- trigonal Sn2SiGe3 (#156), In dopant on a Sn site (In(Sn)) (next to 4 Sn), sublattice concentration 1/12: PBE a 4.196 angstrom, c lattice constant 21.31 angstrom, mean distance between the dopant and its 4 nearest neighbours 2.777 angstrom, volumetric strain based on volume per atom -0.419 %
- trigonal Ga2AsSb (#156), (11-20) surface, slab thickness = 10.6 Å: SCAN ionization potential 4.9 eV
- ScGe2SbTe5 (P3m1), S substituting for Te (next to 3 Ge and 3 Sc), 1 in 20: rev-vdW-DF2 a 4.192 angstrom, c lattice constant 17.04 angstrom, mean distance between the dopant and its 6 nearest neighbours 2.971 angstrom, volumetric strain based on volume per atom -1.160 %
- WSSe, nanosheet: revPBE computed largest Eg near the Fermi energy 1.695 eV, computed energy gap between occupied and unoccupied states 1.695 eV
- GeSi2C2Sn (Imm2), (100) surface, 9.3 Å film: r2SCAN density of electronic states g(E) within roughly 0.2 eV on either side of the Fermi level 0.256 states/eV per atom
- MAX-phase Ti2CGe, vanadium dopant on a Ti site, sublattice concentration 1/16: PET-OMat-S (machine-learned potential) substitution energy E_sub 0.7 eV
- tetragonal W2Ga5 (#127), (100) surface, slab thickness = 9.1 Å: r²SCAN+rVV10 (remark: doubtful: it includes the strain energy of another functional's geometry) specific surface energy 1.9 J m-2
- monoclinic W2SeTe3 (#6): r2SCAN density of electronic states g(E) within roughly 0.4 eV on either side of the Fermi level 0.241 states/eV per atom
- monoclinic MoW2S6 (#8), nanosheet, 1-layer slab: r²SCAN+D3(BJ) EA 4.2 eV
- tetragonal HfZrSi2O8 (#82), neutral Si vacancy (V(Si)) (site 1 of 2), supercell size: 24 atoms, reference: pure elements: PBEsol (remark: doubtful: it includes the strain energy of another functional's geometry) defect formation enthalpy ΔHf 14.0 eV
- Sr2PdO3, thin (001)-oriented layer, thickness ≈ 13 Å, Ba substituted for the outermost Sr: rev-vdW-DF2 (remark: doubtful: the gap is so narrow that the bands may be crossed or inverted) computed band-gap energy 0.1 eV
- LaBi3 (Pm-3m), (111) surface, 8.7 Å film: PBE specific surface energy 0.4 J m-2